MgZn4O5 (Immm, #71), (001) plane strained biaxially by +2%; PBEsol (remark: doubtful); orientationally averaged effective hole mass (harmonic average) 0.875 mₑ
C34H42N6NiS4 (P-1, #2), pressurized to 1 GPa; HSE06+D3(BJ); calculated bandgap 1.3 eV
Ti4CoCu8Al3 (P4/mmm, #123), (001) plane strained biaxially by +1.6%; r2SCAN; electronic density of states near the Fermi level (within about 0.4 eV) 0.555 states/eV per atom; spin polarization near the Fermi level 6.74 %; maximum site-projected spin moment 1.806 Bohr magnetons
Pt5Ag (P4/mmm, #123), (100) plane strained biaxially by -0.8%; HSE06; volume 15 Å³/atom